When CaNiN(001) (space group P4₂/mmc) is calculated with r²SCAN, the adsorption energy of intact CO₂ (r²SCAN) is -1.69 eV.
We ran r²SCAN on BaPtAs(210) (space group P2₁3) and found that its adsorption energy of intact CO₂ (r²SCAN) is -1.43 eV.
We ran r²SCAN on Ga₂₇As₂₅N₂(1̄11) (space group P1) and found that its adsorption energy of intact CO₂ (r²SCAN) is -0.19 eV.
When ScNi₆Ge₄(101̄1) (space group R3̄m) is calculated with r²SCAN, the adsorption energy of intact CO₂ (r²SCAN) is -1.37 eV.
When Li₂AgSn(110) (space group F4̄3m) is calculated with r²SCAN, the adsorption energy of intact CO₂ (r²SCAN) is -1.58 eV.
We ran r²SCAN on PrZnAl(001) (space group C2/m) and found that its adsorption energy of intact CO₂ (r²SCAN) is -1.88 eV.
We ran r²SCAN on the (111) surface of NiRhAs (space group P4/nmm) and found that its adsorption energy of intact CO₂ (r²SCAN) is -0.12 eV.
When PtS(121) (space group P4₂/m) is calculated with r²SCAN, the adsorption energy of intact CO₂ (r²SCAN) is -0.41 eV.
When KPb₄Se₅(101) (space group C2/m) is calculated with r²SCAN, the adsorption energy of intact CO₂ (r²SCAN) is -0.24 eV.
When La₂Zn₁₂Al₅(101̄1) (space group R3̄m) is calculated with r²SCAN, the adsorption energy of intact CO₂ (r²SCAN) is -1.03 eV.
We ran r²SCAN on the (116) surface of ScInSn (space group I41/amd) and found that its adsorption energy of intact CO₂ (r²SCAN) is -1.74 eV.
When the (11-20) surface of NiAs-type NiTe (space group P63/mmc) is calculated with r²SCAN, the adsorption energy of intact CO₂ (r²SCAN) is -0.08 eV.